DFT results

1. AsFeO3 (Pnma): r2SCAN+U total magnetic moment per atom 0.00 Bohr magnetons per atom
2. intermetallic Mg7Pt8Tl (P4/mmm): r²SCAN formation energy per atom -0.81 eV per atom
3. cubic zinc nitride, interstitial H: a hydrogen-like model (on r2SCAN's band mass) (remark: a hydrogen-like estimate) donor level below the CBM 0.00 eV, deepest defect transition level, from the nearer of the VBM and CBM 0.00 eV
4. barium lanthanum oxide (BaLa2O4) (P1): HSE06 total magnetic moment per atom 0.00 Bohr magnetons per atom
5. PdBi2 (Pa-3): r2SCAN+rVV10 formation energy per atom -0.19 eV per atom
6. BiOSe (I4/mmm): HSE06 computed VBM–CBM gap 1.07 eV
7. Bi3NbO7 (C2221): HSE06 average volume per atom 14.8 Å³ per atom
8. intermetallic Lu2Ru2Sn (C2/c): r²SCAN total magnetic moment per atom 0.00 Bohr magnetons per atom
9. InO5SbZn (Cmc21): r²SCAN average volume per atom 13.1 Å³ per atom
10. Be2C (Fm-3m): r²SCAN theoretical density 2.46 g cm⁻³, atomisation energy per atom 5.35 eV per atom [observed: density = 2.42 g/cm³, cohesive energy = 5.12 eV per atom (cubic, atomization energy from thermochemical data at 298 K)]
11. CaO6PbWZn (Pc): r2SCAN+rVV10 formation energy per atom -2.29 eV per atom
12. sodium silver antimonide (Na2AgSb) (Cmcm): an optimally tuned hybrid (PBE-based) optimally tuned short-range exact-exchange fraction 37.0 %, spread of the WF selected for tuning 3.73 Å²
13. bismuth zirconium oxide (BiZr31O64) (Amm2): r²SCAN energy relative to the most stable decomposition products 33 meV/atom
14. Bi7LiNi3O24Se (P2): r2SCAN+U average volume per atom 12.2 Å³ per atom
15. cerium yttrium oxide (Ce3Y5O13) (R-3): r²SCAN average volume per atom 14.9 Å³ per atom
16. BCaHN2Sr (Pnma): r²SCAN incompressibility 65 GPa
17. Na3CuSc2In2S8 (P2/m), (103) surface: r2SCAN+rVV10 surface energy γ 0.55 J m⁻²
18. (10-14) CaLa4N3O2 surface (R-3m): r2SCAN+rVV10 surface energy γ 1.19 J m⁻²
19. PaAl3 (Pm-3m), compare: structure: PBEsol E_g (PBEsol) 0.00 eV
20. molybdenum selenide (Mo24Se31) (P-1): r²SCAN total magnetic moment per atom 0.00 Bohr magnetons per atom
21. (010) Co2CuHf3InSb2 surface (Imm2), NM calculation: r²SCAN surface energy γ 1.84 J m⁻²
22. CS2SnV2 (P-3m1): r²SCAN (remark: the magnetic order is undecided) highest magnetic moment on any atom 0.06 μ_B, volume magnetization μ_0M 0.02 T, Fermi-level spin polarization magnitude 7 %, E(lowest non-FM order) − E(FM) -1 meV per magnetic atom
23. BeP2 (C2/c): HSE06 computed VBM–CBM gap 1.56 eV
24. SSe3Sn2Sr8 (C2/m): r²SCAN shear modulus G 20 GPa, Young's modulus of elasticity 50 GPa